Calculated properties

- Ge8SSe3Te4 (Pm), Te-site As (site 4 of 4), 1 in 8: OFR2 computed widest band gap in the vicinity of the Fermi level 0.404 eV, computed occupied-unoccupied gap 0.000 eV
- Sc2TiNbGe2(001) (P-4m2), 7.3 Å film: r2SCAN surface energy γ 1.03 J m-2